Computed values

clean Ir(111), surface Ir atom (bonded to 9 Ir, and to In of the adsorbate; level with the adsorbate-free surface's top heavy atom; one of 3 alike) beside reacted InMe3 (split into CH3In (on Ir) and 2 × CH3 (on Ir)), surface coverage 0.98 nm⁻² by RPBE ΔSCF on r2SCAN+rVV10 geometries (remark: its lab check passed, but had no case like this; other products may be lower) -> Ir 4f7/2 binding energy (referenced to the Fermi level, calibrated to one measured line) 60.31 eV, Ir 4f7/2 CLS relative to the substrate component -0.50 eV